* UMoB4 in Pbam: r2SCAN meta-GGA average volume per atom 10.6 A^3/atom
* Sr2TaMoO6 in Fm-3m: r²SCAN+U formation enthalpy -3.08 eV per atom
* RhSiTe3 in R-3: r²SCAN+rVV10 centre of gravity of the occupied Te 5p states with respect to the top of the valence band -3.06 eV
* Mg3Cu2Ga4 in C2/m: r2SCAN meta-GGA bare intraband plasma frequency ħω_p 6.19 eV, minimum Drude plasma frequency over polarization directions 5.38 eV, ħω of the lowest plasmon 13.42 eV, −ε1/ε2 at 633 nm 0.14, solar absorptance αs (opaque) 28 %, luminous transmittance of a 10 nm thick film 15 %
* NbCoGa5 in P4/mmm: r2SCAN meta-GGA electronic DOS at the Fermi energy 0.42 per eV per atom
* CaUMo4O16 in P2/c: r²SCAN + SOC valence-band spin splitting 0.00 meV, valence-band spin-splitting strength αv 0.00 eV Å, energy separation of the spin-split conduction bands 0.00 meV, spin-splitting strength α in the conduction band 0.00 eV Å
* HfAu6Zn5 in P2/m: r2SCAN meta-GGA width of the energy range where the principal components of Re ε differ in sign 0.00 eV, average interband ε₂ between 800 and 2500 nm 59
* C2H18F6N8O2Si in P-1: r²SCAN + SOC valence-band spin splitting 0.00 meV, valence-band spin-splitting strength αv 0.00 eV Å, energy separation of the spin-split conduction bands 0.00 meV, spin-splitting strength α in the conduction band 0.00 eV Å